r²SCAN predicts that 2 F added to a regular As-As bond near the interface of Al2O3 on the As-terminated (001) face of In0.5Ga0.5As (1.2 Å inside the In0.5Ga0.5As from interface 1, where its top As-terminated (001) surface meets Al2O3) (remark: one site in one model; the passivant doesn't stay bonded at the defect; the defect moves or rebonds away from this site; includes a wider rearrangement of the stack; not checked against measurements) has a binding energy (positive if bound) relative to 2 separate atoms of interstitial F 8.6 Å into the In0.5Ga0.5As (Fermi level at the VBM of In0.5Ga0.5As) of 3.62 eV, a binding energy (positive if bound) relative to 2 separate atoms of interstitial F 8.6 Å into the In0.5Ga0.5As (Fermi level at mid-gap of In0.5Ga0.5As) of 3.43 eV and a binding energy (positive if bound) relative to 2 separate atoms of interstitial F 8.6 Å into the In0.5Ga0.5As (Fermi level at the CBM of In0.5Ga0.5As) of 3.24 eV.